{"compound": "NaCl-type InP", "method": "DFT-r2SCAN", "crystal density [g cm⁻³]": 5.837, "average nearest-neighbor distance [Å]": 2.747, "a [Å]": 5.495, "average nearest-neighbor distance at the 6-coordinate In site [Å]": 2.747, "measured": "InP (F-43m): density 4.78 g/cm³ (single crystal, 298 K)"}